DFT results

## baddeleyite (zirconium oxide), Ti-C pair (Ti_{Zr}–C_{O}), charge-state-specific ground-state geometry
DFT-HSE06 results
remark: its two charges lie on unlike sites or axes; not checked against measurements
trap level Et − Ev (2+/4+): 2.49 eV
∂(ε(+4/+2) − E_VBM)/∂P: -35 meV/GPa
d[EC − ε(+4/+2)]/dP: 32 meV/GPa

## H at the Σ7 (321)[-111] symmetric tilt grain boundary in bcc W, substituting on the most compressed W site, one solute atom per 0.94 nm²
DFT-r2SCAN results
remark: this method missed its lab check; the solute relaxes over 1 Å off that site
solute binding energy relative to an interstitial site in bulk W, negative if bound: 0.84 eV

## EtCpH adsorbed on Si-terminated NiSi2(111) precovered with 13.0 Si per nm², 1.15 nm² cell, EtCpH: 1-ethylcyclopentadiene
optB88-vdW//rev-vdW-DF2 results
remark: the same calculation in rev-vdW-DF2 missed its lab check on clean surfaces; the surface itself rearranges
adsorption energy ΔE_ads (exothermic negative): -1.98 eV
adsorption energy relative to that on the clean surface (positive = destabilized): -0.47 eV

## bixbyite In2O3 (Ia-3), Hf on In's site next to Zn on In's site, in its lowest form at each charge
DFT-HSE06 results
remark: not checked against measurements
lowest eigenvalue of the elastic dipole tensor in charge state 0 (positive for lattice expansion): -6.4 eV
median of the three elastic dipole tensor eigenvalues for the defect with charge 0 (positive when the crystal tends to expand): -5.0 eV
largest principal value of the elastic dipole tensor in charge state 0 (positive for lattice expansion): -4.8 eV

## Mg-doped monoclinic ZrO2 (P21/c) with 3.12% of cation sites doped, charge-compensating O vacancies on 1.56% of O sites and uncompensated O vacancies on a further 3.12%, stress-free, Zr31MgO61 SQS supercell, one configuration
r²SCAN+rVV10 results
Z*(Mg), mean: 2.39 e
Z*(Zr), mean: 5.14 e
Z*(O), mean: -2.65 e

## short-circuited TiN(111)/Pca2_1-ZrO2(001)/TiN(111) heterostructure with each electrode terminated by its Ti plane, 8 cation planes thick, rock-salt TiN strained to fit the film, abrupt single-domain model, polarization counted from cubic fluorite, with 1/2 H added for each outermost cation at its top interface, at the top electrode
r²SCAN+rVV10 results
remark: this method missed its lab check; a band edge is near the Fermi level in r2SCAN+rVV10, so carriers may spill into the film; includes any change in the interface's bonding
effective screening length λ_eff: 0.006 Å

## (0001) facet of LaF3, ligand transfer F* + Al(CH3)2(OCH3) → OCH3* + AlF(CH3)2, which hands OCH3 to a top La atom (originally bonded to 9 F), 1.33 nm² slab cell
r²SCAN+rVV10 results
remark: other bonds change too
ΔZPE of activation from the adsorbed state: -0.01 eV
ZPE correction to the transition-state energy (vs. separated reactants): 0.05 eV
zero-point contribution to the reaction energy with reactants and products both at infinite separation: -0.01 eV

## 4H-SiC(0001), with one H on each top Si atom, etch step (*C)2Si(OH)2 + H2O(g) → (*C)Si(OH)3 + *CH (H2O breaking the Si-C back bond; once the site has reacted with 1 H2O), 0.98 nm² cell
RPBE//r²SCAN+rVV10 results
remark: r2SCAN+rVV10 missed its lab check on barriers; on the hexagonally stacked one of this polytype's two terraces
Ea (from the adsorbed state): 2.43 eV
ETS (relative to separated reactants): 2.29 eV
reverse activation barrier: 2.34 eV

## slab of Ge(111) whose top-layer atoms are each capped with one H, etch step (*Ge)SiH(OH)2 + H2O(g) → *GeH + SiH(OH)3(g) (H2O breaking the last Si-Ge back bond), A_cell = 1.25 nm²
transition-state theory on HSE06-D3(BJ)//r²SCAN+rVV10 with a ωB97M-V cluster correction results
remark: r2SCAN+rVV10 missed its lab check on barriers
log₁₀[r(1 Torr, 25 °C)/s⁻¹] for reaction from the gas phase (r per free site): -11.7
log₁₀[r(1 Torr, 250 °C)/s⁻¹] for reaction from the gas phase (r per free site): -5.7
log₁₀[r(1 Torr, 600 °C)/s⁻¹] for reaction from the gas phase (r per free site): -2.5
log10(k/s⁻¹) for barrier crossing from the adsorbed state at 25 °C: -7.0
log10(k/s⁻¹) for barrier crossing from the adsorbed state at 250 °C: 1.2
log10(k/s⁻¹) for barrier crossing from the adsorbed state at 600 °C: 5.6

## amorphous HfO2 with 6.7 F per nm², C atom (bonded to H and 2 O) of intact adsorbed HCOOH, coverage 0.84 per nm²
PBEsol ΔSCF on r²SCAN+rVV10 geometries results
remark: not checked against measurements; one small patch, and a learned potential made the glass; the surface is metastable, as it has a lower form; at best metastable, as a reacted form is lower; a bond of the surface opens; less sure, as electrons probably drifted into a level that the hole pulls down
C 1s core-level shift relative to C bonded to H and 2 O in gas-phase HCOOH: -0.95 eV

## amorphous 1:4:1 indium-gallium-zinc oxide, O atom (bonded to 1 In, 1 Ga and 1 Zn at 1.84 to 2.04 Å), pristine structure from quench run 4
HSE06 on r²SCAN geometries results
remark: such values missed their lab check; a learned potential made the glass
¹⁷O C_Q: 5.85 MHz

## diamond cubic Si (Fd-3m), S on Si's site, neutral, 1e20 defects/cm³
r²SCAN + T-matrix and Boltzmann transport results
remark: this method missed its lab check; rough, as its electronic state depends on the k-points; sensitive to a small gap between the defect's levels
average phonon-defect scattering rate at 1 THz due to the mass difference only: 0.00053 ns⁻¹
average phonon-defect scattering rate at 1.5 THz due to the mass difference only: 0.0029 ns⁻¹
average phonon-defect scattering rate at 2 THz due to the mass difference only: 0.010 ns⁻¹
average phonon-defect scattering rate at 3 THz due to the mass difference only: 0.088 ns⁻¹
average phonon-defect scattering rate at 4 THz due to the mass difference only: 0.63 ns⁻¹
average phonon-defect scattering rate at 6 THz due to the mass difference only: 1.0 ns⁻¹

## orthorhombic titanium disilicide (Fddd, orthorhombic), Y replacing Si, chemical potentials bounded by the elemental phases or spontaneous vacancy formation, competing compounds not considered
PBEsol on r²SCAN geometries results
remark: not checked against measurements
solution energy of Y under Ti-rich conditions, relative to bulk Y: 1.46 eV
solution energy of Y under Si-rich conditions, relative to bulk Y: 2.47 eV

## wurtzite gallium(III) nitride (P6_3mc, hexagonal), S-Cd pair (S_{N}–Cd_{Ga}), charge 0, atom: Cd with 3 N at 2.14 to 2.15 Å and 1 S at 2.42 Å, part of the defect
DFT-r2SCAN results
QTAIM atomic charge of Cd in the ground state: 0.95 e

## rearranged amorphous Si3N4 with F and NH, one impact of a neutral 35 eV Ar atom, perpendicular incidence, path 1.77 Å from H lying 0.7 Å above the top and 1.30 Å from N lying at the top itself, slab temperature 0 K, depths referenced to the highest host atom, positive downward
r²SCAN molecular dynamics results
remark: one trajectory, not a mean; a learned potential made the glass
total kinetic energy of the slab atoms after 30.6 fs: 11.15 eV
total kinetic energy of the slab atoms after 45 fs: 12.66 eV
total kinetic energy of the slab atoms after 78.8 fs: 11.23 eV
total kinetic energy of the slab atoms after 118.1 fs: 12.41 eV
total kinetic energy of the slab atoms after 170.9 fs: 10.78 eV
total kinetic energy of the slab atoms after 205.9 fs: 9.91 eV

## a-Ga-Zn-O (cation ratio Ga:Zn = 5:1), O atom (bonded to 2 Ga and 1 Zn; 2.65 Å from the defect) at an O vacancy (charge 0; the missing O was bonded to 2 Ga and 1 Zn; nearest metals Ga at 1.4 Å, Ga at 1.6 Å, Zn at 2.3 Å, Ga at 2.8 Å and Ga at 3.2 Å)
HSE06 on r²SCAN geometries results
remark: such values missed their lab check; a learned potential made the glass
¹⁷O C_Q: 6.18 MHz

## hydroxylated (101) face of α-cristobalite SiO2 with 4.9 OH nm⁻² present as single silanols, band of the rock of CH3 bonded to Si (the highest in wavenumber of 3 such; 3 modes per cell) at the reacting site before the step O-SiMe3* + ZrCp(NMe2)3 → O-Zr(C5H5)(NMe2)2* + SiMe3(NMe2) (earlier: SiMe3(NMe2) binds at O-H and loses NMe2 as HNMe2), 1.6 nm² per periodic cell
r²SCAN+rVV10 results
band composition (share of the assigned motion): 71 %

## V_O + H near the interface of a-HfO2 on a-Al2O3, 5.5 Å deep in a-HfO2, measured from interface 1
HISS results
remark: one site in one model; shallow levels aren't counted; the passivant doesn't stay bonded at the defect; includes a wider rearrangement of the stack
equilibrium trap charge state with EF at Ev of a-HfO2: 3 e
q(EF = E_CBM), a-HfO2: 1 e

## diffusion of O toward the bulk at the Si/Ti-terminated TiSi(210) surface, axes b < c < a, 1.0 O atoms/nm², from its most stable site on the surface to that up to 2.15 Å deep
r²SCAN+rVV10 on rescaled rev-vdW-DF2 geometries results
remark: not checked against measurements
Ea (overall, without ZPE): 2.13 eV

## dissociation of adsorbed H2O2 into 2 adsorbed OH on Ir(111) with 2.9 preadsorbed PF3 per nm², slab cell with a surface area of 1.03 nm²
harmonic transition-state theory on RPBE//rev-vdW-DF2 results
remark: any barrier to entering the layer is left out
log10(reaction probability per collision from the gas) at 300 °C, site blocking by the layer ignored: -3.4

## bare ZnS(110) of the F4̄3m zinc-blende polymorph, etch step XeF2(g) → F (on 1 Zn) + XeF (on 1 S) (XeF2 breaking its Xe-F bond), 1.22 nm² slab cell
transition-state theory on r²SCAN+rVV10 results
remark: not checked against measurements
log10 of the rate of passing over the activation barrier in s⁻¹ per available site, gas reactant at 1 Torr, 250 °C: 3.5
log10 of the rate of passing over the activation barrier in s⁻¹ per available site, gas reactant at 1 Torr, 600 °C: 3.1
log10(k/s⁻¹) from the adsorbed state at 25 °C: 4.5
log10(k/s⁻¹) from the adsorbed state at 250 °C: 7.9
log10(k/s⁻¹) from the adsorbed state at 600 °C: 9.7

## cubic purple gold (Fm-3m, cubic), Ru replacing Au, chemical potentials bounded by the elemental phases or spontaneous vacancy formation, competing compounds not considered
optB86b-vdW on r²SCAN geometries results
remark: not checked against measurements
solution energy of Ru under Au-rich conditions, relative to bulk Ru: 0.17 eV
solution energy of Ru under Al-rich conditions, relative to bulk Ru: -1.15 eV

## hydroxylated wurtzite ZnO(0001) (5.6 bridging OH/nm²), surface Zn atom (bonded to 4 O; 1.4 Å below the adsorbate-free surface's top heavy atom; one of 3 alike) beside intact adsorbed SiMe2(NMe2)2, surface concentration Γ = 0.92 nm⁻²
r²SCAN ΔSCF on r²SCAN+rVV10 geometries results
remark: its lab check passed, but had no case like this; the slab has an unscreened polarization field; a bond of the surface opens
final-state relaxation term in BE(Zn 2p3/2) − BE(substrate Zn 2p3/2): 0.16 eV

## iPr-amd adsorbed on Al-terminated NiAl(100), iPr-amd: N,N'-diisopropylacetamidinate
r²SCAN+rVV10//rev-vdW-DF2 results
remark: the same calculation in rev-vdW-DF2 missed its lab check
formation energy taking CH4(g), NH3(g) and H2(g) as reference states: 4.70 eV

## hexagonal hafnium diboride (P6/mmm, hexagonal)
r²SCAN+rVV10 on rescaled r²SCAN geometries results
E_form: -1.1 eV per atom
experiment: formation enthalpy = -335.98 kJ/mol (AlB2 type, 298 K)

## a-In-Ga-O (cation ratio In:Ga = 1:1), Ga atom (with a share of the trapped electrons; neighbours O at 1.91, 1.93 and 1.94 Å; nearest metal Ga at 2.45 Å; 1.86 Å from the defect) at an O vacancy (charge 0; the missing O was bonded to 3 Ga; nearest metals Ga at 1.4 Å, Ga at 1.9 Å, Ga at 2.3 Å, In at 3.4 Å and Ga at 3.7 Å)
DFT-r2SCAN results
remark: not checked against measurements; a learned potential made the glass; with the core hole its sign may differ
Ga 1s BE shift (initial state only) vs. mean Ga BE of the defect-free film: -0.06 eV
Ga 1s binding energy shift in the initial-state approximation, relative to the same atom without the defect: -0.44 eV

## amorphous In-Ga oxide (In:Ga = 1:2), In atom (bonded to 7 O; 3.53 Å from the defect) at an O vacancy (charge 0; the missing O was bonded to 2 Ga; nearest metals Ga at 1.6 Å, Ga at 1.7 Å, Ga at 2.6 Å, In at 3.3 Å and In at 3.5 Å)
LAK on r²SCAN geometries results
remark: such values missed their lab check, which had only other elements; a learned potential made the glass
¹¹⁵In C_Q: -89 MHz

## amorphous In-Ga-Zn oxide (In:Ga:Zn = 1:1:2), Ga atom (bonded to 4 O; 3.89 Å from the defect) at an O vacancy (charge 0; the missing O was bonded to 1 In and 2 Zn; nearest metals Zn at 1.6 Å, Zn at 1.6 Å, In at 2.1 Å, Zn at 2.8 Å and In at 3.0 Å)
DFT-r2SCAN results
remark: such values missed their lab check; a learned potential made the glass
C_Q(⁷¹Ga): -7.8 MHz
electric field gradient asymmetry parameter: 0.46

## wurtzite aluminum nitride (P6_3mc, hexagonal), Pt replacing Al, M_tot = 2 μ_B at q = -1, M_tot = 1 μ_B at q = -2
DFT-r2SCAN results
remark: such values missed their lab check
PL band width W(0 K) for electron capture by the -1 state: 0.39 eV
emission FWHM at 0 K for hole capture in charge state -2: 0.42 eV

## Si vacancy with added 2 H near the interface of nitrided SiO2 on 4H-SiC(11-20), 2.2 Å on the 4H-SiC side of interface 1
DFT-r2SCAN results
remark: one site in one model; one charge is only metastable; a broken-symmetry spin state; the same calculation in HSE06 missed its lab check
ε(+1/0) − E_VBM, 4H-SiC: -0.05 eV

## amorphous 1:3:2 indium-gallium-zinc oxide, O atom (bonded to 1 In, 1 Ga and 1 Zn; 3.15 Å from the defect) at an O vacancy (charge 0; the missing O was bonded to 2 In, 1 Ga and 1 Zn; nearest metals In at 1.8 Å, Zn at 1.9 Å, In at 2.3 Å, Zn at 3.2 Å and Ga at 3.2 Å)
DFT-r2SCAN results
remark: such values missed their lab check; a learned potential made the glass; includes a lasting rearrangement of the glass
¹⁷O C_Q: 3.86 MHz
electric field gradient asymmetry parameter: 0.11

## a-Ga-Zn-O (cation ratio Ga:Zn = 1:2), O atom (bonded to 3 Ga at 1.84 to 1.95 Å), pristine structure from quench run 6
HSE06 on r²SCAN geometries results
remark: such values missed their lab check; a learned potential made the glass
¹⁷O C_Q: 6.01 MHz